ordered Ga0.25In0.75P0.25Sb0.5As0.25 (Pm) / PET-OMat-S (machine-learned potential) / Debye temperature from elastic constants: 235.3 K
Al4SbAs3 (P-43m), +3% uniaxial strain along [001] / HSE06 / theoretical minimum direct energy gap: 1.326 eV